Simulation summary

Crystal & Space group & Method & ΔE$_{f}$ [eV atom⁻¹] \\
\hline
BaAgIn$_{3}$ & #63 & r²SCAN & -0.47 \\
Rb$_{4}$AgNp$_{3}$O$_{12}$ & #229 & r²SCAN & -2.55 \\
NaSrZn$_{2}$F$_{8}$ & #82 & r²SCAN & -2.79 \\
K$_{2}$Sn$_{3}$Br$_{8}$ & #12 & r2SCAN+rVV10 & -1.15 \\
TlCuHgCl$_{5}$ & #15 & r2SCAN+U+rVV10 & -0.80 \\
Pa$_{2}$PuO$_{7}$ & #166 & r²SCAN & -3.76 \\
Cr$_{3}$Mn$_{5}$ & #65 & r²SCAN & 0.02 \\
ZrZn & #62 & r²SCAN & -0.27 \\
Sr$_{2}$AgCuSe$_{2}$F$_{2}$ & #115 & r²SCAN & -2.23 \\
Cd(CH$_{4}$N$_{2}$S)$_{2}$(SCN)$_{2}$·2H$_{2}$O & #2 & r2SCAN+rVV10 & -0.36 \\
YRh$_{2}$Sn & #123 & r²SCAN & -0.78 \\
K5Co2O6 & C2/c & r2SCAN+U & -1.45 \\
AgSbH$_{2}$Cl$_{8}$ & #12 & r2SCAN+rVV10 & -0.79 \\
Si$_{2}$N$_{3}$H & #36 & r²SCAN & -1.09 \\
Ag$_{3}$PuBr$_{2}$F$_{6}$ & #12 & r2SCAN+U & -2.02 \\
CoNi & #12 & r²SCAN & 0.01 \\
HfZrMoPd & #99 & r²SCAN & -0.43 \\
CrPd$_{4}$Cu & #123 & r²SCAN & -0.14 \\
Hf4RuRh3 & I4/mmm & r²SCAN & -0.86 \\
GaTaSe$_{2}$ & #187 & r²SCAN & -0.60 \\
Cs$_{2}$NaMnF$_{6}$ & #139 & r2SCAN+U & -3.01 \\
MnScCr2Se6 & R3 & r²SCAN & -1.02 \\
Sr$_{6}$Mg$_{7}$ & #166 & r²SCAN & -0.03 \\
BaTe$_{3}$O$_{8}$ & #15 & r²SCAN & -1.51 \\
MgSbAsO6 & P-31c & r²SCAN & -1.81 \\
C$_{14}$H$_{8}$Cl$_{2}$O$_{2}$ & #13 & r2SCAN+rVV10 & -0.13 \\
La$_{2}$Y$_{3}$Pt$_{4}$ & #14 & r²SCAN & -1.21 \\
Ce$_{2}$SnBr$_{8}$ & #12 & r2SCAN+rVV10 & -1.78 \\
NaScB$_{2}$O$_{5}$ & #14 & r²SCAN & -2.92 \\
Ag$_{6}$Au$_{5}$Ga & #12 & r²SCAN & -0.05 \\
ScRh$_{3}$Ga$_{2}$ & #164 & r²SCAN & -0.94 \\
Zr$_{2}$ZnP & #11 & r²SCAN & -0.97 \\